Computed values

Compound  Space group  Functional  Result
orthorhombic F8 O5 Y6  C222  DFT-r2SCAN  n(Y 4d) per atom summed over filled states 1.1; yttrium 4d band centre (filled states only, valence band top at zero) -2.94 eV; n(O 2p) per atom summed over filled states 4.9; oxygen 2p band centre (filled states only, valence band top at zero) -1.49 eV; n(F 2p) per atom summed over filled states 5.6; fluorine 2p band centre (filled states only, valence band top at zero) -3.81 eV
monoclinic F9 Pd1 Pt2  C2  DFT-r2SCAN  n(Pd 4d) per atom summed over filled states 8.6; palladium 4d band centre (filled states only, valence band top at zero) -1.26 eV; n(Pt 5d) per atom summed over filled states 7.5; platinum 5d band centre (filled states only, valence band top at zero) -4.64 eV; n(F 2p) per atom summed over filled states 5.5; fluorine 2p band centre (filled states only, valence band top at zero) -5.54 eV
orthorhombic Ba2 Sb2 Sn1  Cmc21  r2SCAN+rVV10  n(Ba 5p) per atom summed over filled states 6.0; barium 5p band centre (filled states only, valence band top at zero) -13.97 eV; n(Sn 5s) per atom summed over filled states 1.6; tin 5s band centre (filled states only, valence band top at zero) -7.27 eV; n(Sn 5p) per atom summed over filled states 2.7; n(Sb 5s) per atom summed over filled states 1.7
orthorhombic Al1 F6 Pb1 Tl1  Imma  DFT-r2SCAN  n(Tl 6s) per atom summed over filled states 1.9; thallium 6s band centre (filled states only, valence band top at zero) -2.02 eV; n(Tl 6p) per atom summed over filled states 0.3; thallium 6p band centre (filled states only, valence band top at zero) -3.06 eV; n(Pb 6s) per atom summed over filled states 1.9; lead 6s band centre (filled states only, valence band top at zero) -4.49 eV
triclinic C13H10Ag3As2NO5  P-1  r2SCAN+rVV10  n(H 1s) per atom summed over filled states 0.7; hydrogen 1s band centre (filled states only, valence band top at zero) -6.57 eV
orthorhombic Ni1 Rh4 V5  Pmmm  DFT-r2SCAN  n(V 3d) per atom summed over filled states 3.8; mean energy of the filled vanadium 3d states measured from the Fermi level -2.04 eV; n(Ni 3d) per atom summed over filled states 8.8; mean energy of the filled nickel 3d states measured from the Fermi level -2.29 eV; n(Rh 4d) per atom summed over filled states 8.2; mean energy of the filled rhodium 4d states measured from the Fermi level -3.32 eV
rhombohedral Ir2 La6 N1 Rh1  R3  DFT-r2SCAN  n(Ir 5d) per atom summed over filled states 8.0; mean energy of the filled iridium 5d states measured from the Fermi level -2.68 eV; n(N 2p) per atom summed over filled states 4.0; mean energy of the filled nitrogen 2p states measured from the Fermi level -2.76 eV
orthorhombic As1 Ga1 Sr2 Te5  Cmc21  r2SCAN+rVV10  n(Ga 4s) per atom summed over filled states 1.2; gallium 4s band centre (filled states only, valence band top at zero) -6.94 eV; n(Ga 4p) per atom summed over filled states 1.9; gallium 4p band centre (filled states only, valence band top at zero) -4.83 eV; n(As 4s) per atom summed over filled states 1.9; arsenic 4s band centre (filled states only, valence band top at zero) -10.38 eV